First-principles data

- Li3Cr3SiO8 [P2, #3]: PBE+U highest spin moment of any atom 2.930 Bohr magnetons
- Sr3YVO6 [C2/c, #15]: PBE+U highest spin moment of any atom 1.820 Bohr magnetons
- KNiP3O9 [R3, #146]: optB86b-vdW+U highest spin moment of any atom 1.819 Bohr magnetons
- Ag2FeGeO4 [Pc]: DFT-r2SCAN highest spin moment of any atom 3.720 Bohr magnetons